First-principles data

We ran r2SCAN ΔSCF on the Al–S complex (Al_Si–S_O) in α-quartz SiO2 (P3221) (charge +3, atom: O with 1 Si at 1.77 Å, 1 S at 1.78 Å and 1 Al at 1.85 Å, 1.5 Å from the defect) (remark: such values missed their lab check) and found that its O 1s XPS chemical shift relative to the defect-free host is 4.20 eV, its initial-state component of the oxygen 1s XPS chemical shift, referenced to the defect-free host is 5.16 eV and its screening contribution to the O 1s binding-energy shift with respect to the pristine crystal is -0.96 eV.

We ran PBEsol on interstitial Au diffusion in ZnO (path: the lowest for long-range travel, charge +1) (remark: a rival form or path lies close; not checked against measurements) and found that its migration volume (positive if pressure raises the barrier) is -0.1 Å^3, its ∂Em/∂ε_biax in the (001) plane, tensile strain positive is -37 meV/%, its smallest signed change in migration barrier per unit tensile strain over all orientations, uniaxial stress along [100] is -23 meV/% and its maximum strain derivative of the migration barrier over orientations, uniaxial stress along [100] (tensile strain positive) is 2 meV/%.

When SiF3-SiH2OH (Si cluster model), second transition state of Si-Si bond cleavage by HF in aqueous solution (3 further explicit waters, etchant at 1 mol/L, associative path; at this point: Si-Si breaks and 3 H transfers) is calculated with B3LYP-D4/C-PCM, the Si–Si_LG distance (LG: leaving group) is 3.472 Å and the imaginary frequency magnitude is 68 cm^-1.

We ran rev-vdW-DF2 on the band of the Ru-C stretch of CH bonded to two C and Ru (mixed with the Ru-C stretch of C bonded to three C and Ru; one mode per cell) at the reacting site after the step N-H* + Ru(EtCp)(dmpd) → N-Ru(EtCp)* + Hdmpd (dmpd = 2,4-dimethylpentadienyl) on β-Si3N4(0001) with 6.0 NH2 and 6.0 NH per nm² (1.5 nm² cell) (remark: such values missed their lab check in r2SCAN+rVV10; the product may have lower forms; less sure, as it couples to atoms that were held) and found that its harmonic wavenumber is 461 cm^-1.

We ran LDA on monolayer GeTe in the SnS structure (diagonally polarized form, fully relaxed) (remark: not checked against measurements; the gap closes, so it's sensitive to the k-mesh) and found that its E_tot w.r.t. the polar form is 2.59 meV per 4-atom cell.

We ran HSE06 on r2SCAN geometries on the 42 In atoms in amorphous mixed oxide of indium, gallium and zinc in the atomic proportions 3:1:1 (defect-free, melt-quenched sample 7) (remark: such values missed their lab check, which had only other elements; a learned potential made the glass) and found that its mean absolute ¹¹⁵In NQCC (C_Q) over all In nuclei is 225 MHz, its ¹¹⁵In QCC C_Q (mean magnitude over the 16 atoms with an oxygen coordination number of 5) is 267 MHz and its ¹¹⁵In QCC C_Q (mean magnitude over the 24 atoms with an oxygen coordination number of 6) is 197 MHz.

When an O atom (bonded to 2 In, 1 Ga and 1 Zn; 3.39 Å from the defect) at an O vacancy holding one H (charge +1; as H on metal; the missing O was bonded to 2 Ga; nearest metals Ga at 1.8 Å, Ga at 2.4 Å, Zn at 2.7 Å, Ga at 2.9 Å and Zn at 3.0 Å) in amorphous mixed oxide of indium, gallium and zinc in the atomic proportions 1:4:1 is calculated with HSE06 on r2SCAN geometries (remark: such values missed their lab check; a learned potential made the glass), the electric quadrupole coupling constant C_Q of the O-17 nucleus is -3.36 MHz.

When GaMe3 adsorbed on InP(100)-(2×2), ending in P dimers with one H each (coverage 0.72 per nm², reacted: split into GaC2H6 (on P) and CH3 (on P), 1 Ga-C bond opened) is calculated with ωB97M-V//r2SCAN+rVV10 (remark: not checked against measurements; other products may be lower), the energy change on reactive adsorption of the gas-phase molecule (negative if exothermic) is -2.06 eV.

When the product complex of the gas-phase protolysis Ru(C2H5)Cp(CO)2 + CH3CH2OH → Ru(CH3CH2O)(C2H5)(CO)2 + CpH (calculated as a singlet) is calculated with ωB97X-D3(BJ), the Ru–C distance (bond broken in the reaction) is 2.47 Å, the bond order (Mayer) of the Ru–C bond broken on going from reactants to products is 0.54, the H–O distance (bond broken in the reaction) is 4.60 Å, the bond order (Mayer) of the H–O bond broken on going from reactants to products is 0.00, the r_Ru–O (bond formed during the reaction) is 1.96 Å and the Mayer bond order (MBO) of the Ru–O bond created during the reaction is 0.67.

We ran RPBE//r2SCAN+rVV10 on the etch step (*Si)2SiCl2 + Br(g) → (*Si)SiBrCl2 + *Si• (Br• breaking the Si-Si back bond; once the site has reacted with 1 Cl2) on Si(100)(2×1)-Cl, one Cl atop each dimer atom (surface area of 1.18 nm² per cell) (remark: not checked against measurements; includes the strain of a crowded layer; the path was followed in a higher electronic state; without the halogen atom's spin-orbit coupling) and found that its energy of the product relative to the separated reactants is -1.09 eV.

When an MFM capacitor at V = 0 (film: Pca21 ZrO2 (001), both electrodes: Ag (111)) (8 cation layers, mismatch taken up by straining the fcc Ag, abrupt interfaces, no domain walls, P = 0 taken at cubic fluorite) is calculated with TASK on r2SCAN+rVV10 geometries (remark: not checked against measurements; the electrode is strained by up to 5.3%), the out-of-plane electric field in the film (negative when opposite to the polarization) is 0.2 MV/cm.

We ran r2SCAN+rVV10 on a free-standing (100) film of 8 cation layers cut from tetragonal (P42/nmc) Hf0.5Zr0.5O2 (indexed on a 3.6 × 3.6 × 5.2 Å cell, Hf and Zr in alternate planes, with 1 HCl taken up on each face per 37 Å² cell) (remark: not checked against measurements) and found that its cation layer 1–2 spacing (surface layer = 1, avg. of both sides) is 1.453 Å, its cation layer 2–3 spacing (surface layer = 1, avg. of both sides) is 2.038 Å, its cation layer 3–4 spacing (surface layer = 1, avg. of both sides) is 1.645 Å and its cation layer 4–5 spacing (surface layer = 1, avg. of both sides) is 1.927 Å.